Computed values

1. GeLa4P2(1 1 0) surface (Cmcm), 8.1-Å-thick slab: r2SCAN DOS near EF (about ±0.2 eV) 0.793 states/eV per atom